Simulation summary

tetragonal Ca₂TiGeO₆ (space group No. 87) / DFT-PBEsol / computed band gap 2.94 eV
Cu2Ni (space group Cmcm) / BLYP (remark: doubtful: it includes the strain energy of another functional's geometry) / formation energy 0.07 eV/atom
orthorhombic MgZn₃STe₃ (space group No. 38) / DFT-HSE06 / mean electron effective mass 0.16 m_e
orthorhombic MgCdHgS₃ (space group No. 21) / DFT-HSE06 / volume 24.7 Å³/atom